Computed values

hexagonal CeAuGe in P6<sub>3</sub>mc
functional: PBEsol
net magnetization: 0.33 μ_B/atom

cubic ZrCo<sub>5</sub> in F-43m
functional: WC
net magnetization: 1.09 μ_B/atom

tetragonal Ta<sub>4</sub>RuCo<sub>4</sub>Ni in P4/mmm
functional: PBEsol
remark: doubtful
net magnetization: 0.30 μ_B/atom

rhombohedral CaCrBr<sub>6</sub> in R-3
functional: BEEF-vdW
net magnetization: 0.25 μ_B/atom

orthorhombic MnCo<sub>4</sub>Ga<sub>3</sub> in Pmmm, +2.4% biaxial strain parallel to (100)
functional: PBEsol
net magnetization: 0.58 μ_B/atom

Hf2VS2Se4 in P3m1
functional: r2SCAN+rVV10
net magnetization: 0.12 μ_B/atom

tetragonal ZrFePd<sub>2</sub> in I4/mmm
functional: HSEsol
net magnetization: 0.76 μ_B/atom

tetragonal Cs<sub>2</sub>FeBrF<sub>6</sub> in I4/mmm, uniaxially strained by +2.4% along [110]
functional: HSE12
net magnetization: 0.50 μ_B/atom